compound & space group & case & functional & remark & change in relaxed cleavage energy per tellurium atom (energy of segregation from the crystal to the cleaved surface, negative means embrittlement) [eV] & relative change in relaxed work of separation with respect to the pure crystal [%] \\
\hline
Ir & Fm-3m & cleavage through a sheet of Te on Ir sites in the (111) plane, 3.91 Te per nm² or 1 per 4 primitive cells of the plane, neutral cell, cut between atomic planes 2.22 Å apart & DFT (r2SCAN) & this method missed its lab check & -3.33 & -41.4 \\